Computed values

At the r²SCAN+rVV10 level, Cd(BrO3)2·2H2O in P212121 shows an electron mass (along a) of 1.4 m_e and an electron mass (along b) of 2.6 m_e.
At the r²SCAN+rVV10 level, triclinic C$_{24}$H$_{24}$MnN$_{2}$O$_{8}$ in No. 2 shows an electron mass (at 20° from [101]) of 5.3 m_e, an electron mass (at 27° from [10−1]) of 7.8 m_e and an electron mass (at 12° from b) of 18 m_e.
According to r²SCAN+rVV10, monoclinic ScCsP$_{2}$S$_{7}$ in No. 5 has an electron mass (normal to the bc plane) of 0.52 m_e, an electron mass (along b) of 0.75 m_e and an electron mass (along c) of 7.7 m_e.
According to DFT-r2SCAN, rhombohedral Sn$_{2}$HgSr$_{4}$ in No. 166 has an electron mass (in the ab plane) of 0.57 m_e and an electron mass (along c) of 0.39 m_e.